DFT results

r²SCAN+U gives stranskiite (CuZn2(AsO4)2) a r2SCAN+U BTE phonon MFP at 50% thermal conductivity accumulation at 300 K of 35.5 nm and a four-phonon scattering fraction for heat-carrying modes at 300 K from the Boltzmann transport equation with r2SCAN+U of 7.8 %. r²SCAN+rVV10 gives Hf5GaSn3 (P63/mcm) a ΔE_f of -0.57 eV atom⁻¹. r²SCAN predicts that hexagonal Er2Rh12Ge7 (P-6) has a shear modulus μ of 72 GPa and a modulus of elasticity of 190 GPa. HSE06 predicts that ZnGaAsS (R3m) has a minimum direct CB1–CB2 splitting near the CBM (HSE06, up to 5 eV) of 0.62 eV.